Computed values

Ge at the Σ11 (332)[1-10] symmetric tilt grain boundary in bcc Mo, most stable site, one solute atom per 0.93 nm² by r2SCAN => solute-to-nearest-Mo distance for the Ge solute 2.53 Å, QTAIM charge of the Ge solute -0.71 e, atomic volume of the Ge solute (Voronoi) 15.7 Å³